MnLa2O2Se2 (P-4m2, tetragonal) by r2SCAN shifted to the HSE06 gap => zero-frequency electronic refractive index 2.34, high-frequency relative permittivity 5.48, refractive index at 589 nm 2.46, Δn(λ → ∞) 0.079, refractive-index anisotropy at 589 nm 0.107, Abbe value 14